DFT results

r2SCAN meta-GGA gives Sc2Cu3Au (P4mm) (remark: metallic, and in good metals electrons carry most of the heat) a ratio of bulk to shear moduli (K/G) of 2.53, a longitudinal speed of sound of 4.61 km s⁻¹, a S-wave velocity VS of 2.34 km s⁻¹, a mean sound speed of 2.63 km s⁻¹, a θD of 312 K and an amorphous limit of the lattice thermal conductivity of 0.82 W/mK.

r2SCAN meta-GGA gives ScHf3N (Pmn21) (remark: metallic, and in good metals electrons carry most of the heat) a ratio of bulk to shear moduli (K/G) of 1.76, a longitudinal speed of sound of 4.47 km s⁻¹, a S-wave velocity VS of 2.54 km s⁻¹, a mean sound speed of 2.83 km s⁻¹, a θD of 317 K and an amorphous limit of the lattice thermal conductivity of 0.76 W/mK.

r2SCAN meta-GGA predicts that MnAg₂GeS₄ (I4̄2m, tetragonal) has a ratio of bulk to shear moduli (K/G) of 3.72, a longitudinal speed of sound of 4.36 km s⁻¹, a S-wave velocity VS of 1.94 km s⁻¹, a mean sound speed of 2.19 km s⁻¹, a θD of 232 K and an amorphous limit of the lattice thermal conductivity of 0.58 W/mK.

r²SCAN+rVV10 gives C₅H₄LiNO₃S (P1̄, triclinic) a ratio of bulk to shear moduli (K/G) of 2.59, a longitudinal speed of sound of 4.21 km s⁻¹, a S-wave velocity VS of 2.12 km s⁻¹, a mean sound speed of 2.38 km s⁻¹, a θD of 323 K and an amorphous limit of the lattice thermal conductivity of 0.98 W/mK.

r2SCAN meta-GGA predicts that Zr₈C₃P₂N₃ (P3̄m1, trigonal) (remark: metallic, and in good metals electrons carry most of the heat) has a ratio of bulk to shear moduli (K/G) of 1.48, a longitudinal speed of sound of 7.88 km s⁻¹, a S-wave velocity VS of 4.70 km s⁻¹, a mean sound speed of 5.20 km s⁻¹, a θD of 642 K and an amorphous limit of the lattice thermal conductivity of 1.7 W/mK.

r2SCAN meta-GGA predicts that the La-Rh-Pd-Sn compound La₃RhPd₂Sn₃ (P6̄2m, hexagonal) (remark: metallic, and in good metals electrons carry most of the heat) has a ratio of bulk to shear moduli (K/G) of 2.18, a longitudinal speed of sound of 4.19 km s⁻¹, a S-wave velocity VS of 2.23 km s⁻¹, a mean sound speed of 2.50 km s⁻¹, a θD of 259 K and an amorphous limit of the lattice thermal conductivity of 0.58 W/mK.

r2SCAN meta-GGA gives Y₂Rh₃Ir₂B₄ (yttrium rhodium iridium boride) (Fmmm, orthorhombic) (remark: metallic, and in good metals electrons carry most of the heat) a ratio of bulk to shear moduli (K/G) of 1.95, a longitudinal speed of sound of 5.89 km s⁻¹, a S-wave velocity VS of 3.25 km s⁻¹, a mean sound speed of 3.62 km s⁻¹, a θD of 452 K and an amorphous limit of the lattice thermal conductivity of 1.2 W/mK.

r2SCAN meta-GGA gives the Ba-Ir-In compound Ba₃Ir₄In₄ (I4̄3m, cubic) (remark: metallic, and in good metals electrons carry most of the heat) a ratio of bulk to shear moduli (K/G) of 2.41, a longitudinal speed of sound of 3.66 km s⁻¹, a S-wave velocity VS of 1.89 km s⁻¹, a mean sound speed of 2.12 km s⁻¹, a θD of 213 K and an amorphous limit of the lattice thermal conductivity of 0.47 W/mK.

r²SCAN+rVV10 gives ZrS₂I₂ (P1̄, triclinic) a ratio of bulk to shear moduli (K/G) of 1.79, a longitudinal speed of sound of 2.70 km s⁻¹, a S-wave velocity VS of 1.53 km s⁻¹, a mean sound speed of 1.70 km s⁻¹, a θD of 161 K and an amorphous limit of the lattice thermal conductivity of 0.33 W/mK.

r2SCAN meta-GGA predicts that the Ti-Nb-Al compound Ti₅NbAl₂ (I4/mmm, tetragonal) (remark: metallic, and in good metals electrons carry most of the heat) has a ratio of bulk to shear moduli (K/G) of 2.48, a longitudinal speed of sound of 6.25 km s⁻¹, a S-wave velocity VS of 3.20 km s⁻¹, a mean sound speed of 3.58 km s⁻¹, a θD of 415 K and an amorphous limit of the lattice thermal conductivity of 1.1 W/mK.

r2SCAN meta-GGA gives BiRuO₄ (bismuth ruthenium oxide) (Cmcm, orthorhombic) a ratio of bulk to shear moduli (K/G) of 2.38, a longitudinal speed of sound of 5.15 km s⁻¹, a S-wave velocity VS of 2.67 km s⁻¹, a mean sound speed of 2.99 km s⁻¹, a θD of 379 K and an amorphous limit of the lattice thermal conductivity of 1.1 W/mK.

r2SCAN meta-GGA predicts that the Cr-Mn compound CrMn (Pm3̄m, cubic) (remark: metallic, and in good metals electrons carry most of the heat) has a ratio of bulk to shear moduli (K/G) of 1.38, a longitudinal speed of sound of 5.12 km s⁻¹, a S-wave velocity VS of 3.11 km s⁻¹, a mean sound speed of 3.43 km s⁻¹, a θD of 423 K and an amorphous limit of the lattice thermal conductivity of 1.1 W/mK.

r²SCAN+rVV10 predicts that C₉H₁₄O₄S (P1̄, triclinic) has a ratio of bulk to shear moduli (K/G) of 2.35, a longitudinal speed of sound of 3.71 km s⁻¹, a S-wave velocity VS of 1.93 km s⁻¹, a mean sound speed of 2.16 km s⁻¹, a θD of 315 K and an amorphous limit of the lattice thermal conductivity of 1.0 W/mK.

r²SCAN+U gives Sr₃Mn₂TiO₉ (strontium manganese titanium oxide) (P3̄m1, trigonal) a ratio of bulk to shear moduli (K/G) of 1.49, a longitudinal speed of sound of 8.02 km s⁻¹, a S-wave velocity VS of 4.78 km s⁻¹, a mean sound speed of 5.29 km s⁻¹, a θD of 702 K and an amorphous limit of the lattice thermal conductivity of 1.9 W/mK.

r2SCAN meta-GGA predicts that Ca₂Rh₄PtB₄ (calcium rhodium platinum boride) (Fmmm, orthorhombic) (remark: metallic, and in good metals electrons carry most of the heat) has a ratio of bulk to shear moduli (K/G) of 1.93, a longitudinal speed of sound of 6.11 km s⁻¹, a S-wave velocity VS of 3.38 km s⁻¹, a mean sound speed of 3.77 km s⁻¹, a θD of 468 K and an amorphous limit of the lattice thermal conductivity of 1.2 W/mK.

r2SCAN meta-GGA gives CaCu₂F₉ (calcium copper fluoride) (P321, trigonal) a ratio of bulk to shear moduli (K/G) of 1.42, a longitudinal speed of sound of 4.04 km s⁻¹, a S-wave velocity VS of 2.43 km s⁻¹, a mean sound speed of 2.69 km s⁻¹, a θD of 345 K and an amorphous limit of the lattice thermal conductivity of 0.92 W/mK.

r2SCAN meta-GGA gives V₄GaSnC₂ (vanadium gallium tin carbide) (P6̄m2, hexagonal) (remark: metallic, and in good metals electrons carry most of the heat) a ratio of bulk to shear moduli (K/G) of 1.56, a longitudinal speed of sound of 6.67 km s⁻¹, a S-wave velocity VS of 3.92 km s⁻¹, a mean sound speed of 4.34 km s⁻¹, a θD of 556 K and an amorphous limit of the lattice thermal conductivity of 1.5 W/mK.

r2SCAN meta-GGA predicts that MnRuIrSi (manganese ruthenium iridium silicide) (F4̄3m, cubic) (remark: metallic, and in good metals electrons carry most of the heat) has a ratio of bulk to shear moduli (K/G) of 2.15, a longitudinal speed of sound of 5.94 km s⁻¹, a S-wave velocity VS of 3.19 km s⁻¹, a mean sound speed of 3.56 km s⁻¹, a θD of 450 K and an amorphous limit of the lattice thermal conductivity of 1.2 W/mK.

r2SCAN meta-GGA gives cubic perchlorate of potash (F4̄3m, cubic) a ratio of bulk to shear moduli (K/G) of 2.00, a longitudinal speed of sound of 3.68 km s⁻¹, a S-wave velocity VS of 2.02 km s⁻¹, a mean sound speed of 2.25 km s⁻¹, a θD of 259 K and an amorphous limit of the lattice thermal conductivity of 0.64 W/mK.

r²SCAN+rVV10 predicts that GaInZnSe₃S (P1, triclinic) has a ratio of bulk to shear moduli (K/G) of 1.84, a longitudinal speed of sound of 3.85 km s⁻¹, a S-wave velocity VS of 2.16 km s⁻¹, a mean sound speed of 2.41 km s⁻¹, a θD of 246 K and an amorphous limit of the lattice thermal conductivity of 0.54 W/mK.

r2SCAN meta-GGA gives MgSr₂SbO₆ (Fm3̄m, cubic) (remark: metallic, and in good metals electrons carry most of the heat) a ratio of bulk to shear moduli (K/G) of 1.87, a longitudinal speed of sound of 6.44 km s⁻¹, a S-wave velocity VS of 3.60 km s⁻¹, a mean sound speed of 4.01 km s⁻¹, a θD of 511 K and an amorphous limit of the lattice thermal conductivity of 1.4 W/mK.

r2SCAN meta-GGA gives ErSnGe (erbium tin germanide) (Cmcm, orthorhombic) (remark: metallic, and in good metals electrons carry most of the heat) a ratio of bulk to shear moduli (K/G) of 1.59, a longitudinal speed of sound of 3.97 km s⁻¹, a S-wave velocity VS of 2.32 km s⁻¹, a mean sound speed of 2.58 km s⁻¹, a θD of 269 K and an amorphous limit of the lattice thermal conductivity of 0.59 W/mK.

r2SCAN meta-GGA predicts that the Zr-Rh-Pt compound Zr₆RhPt (I4/mmm, tetragonal) (remark: metallic, and in good metals electrons carry most of the heat) has a ratio of bulk to shear moduli (K/G) of 2.38, a longitudinal speed of sound of 4.73 km s⁻¹, a S-wave velocity VS of 2.45 km s⁻¹, a mean sound speed of 2.75 km s⁻¹, a θD of 299 K and an amorphous limit of the lattice thermal conductivity of 0.72 W/mK.

r2SCAN meta-GGA predicts that the Pd-Cu-Ag compound PdCu₂Ag (P4/mmm, tetragonal) (remark: metallic, and in good metals electrons carry most of the heat) has a ratio of bulk to shear moduli (K/G) of 3.32, a longitudinal speed of sound of 4.51 km s⁻¹, a S-wave velocity VS of 2.09 km s⁻¹, a mean sound speed of 2.36 km s⁻¹, a θD of 293 K and an amorphous limit of the lattice thermal conductivity of 0.84 W/mK.